Computed values

Crystal  Space group  Functional  Shear modulus of elasticity [GPa]  Tensile modulus [GPa]
rhombohedral BiIn<sub>2</sub>Te<sub>2</sub>  #166  r²SCAN+rVV10  13  34
orthorhombic Re<sub>4</sub>CoOs<sub>2</sub>Ir  #38  r2SCAN  235  587
norbergite-type Fe<sub>3</sub>BO<sub>6</sub>  -  r²SCAN+U  94  244
hexagonal GdBe<sub>4</sub>B  #191  r2SCAN  103.5  237
monoclinic SrV<sub>2</sub>O<sub>6</sub>  #12  r²SCAN+rVV10  48  122
Rb2PuF6  R-3m  r²SCAN+rVV10  3  8
orthorhombic Hf<sub>5</sub>TaSn<sub>2</sub>B  #38  r2SCAN  86  214
monoclinic Ba(N<sub>3</sub>)Cl  #11  r²SCAN+rVV10  20  53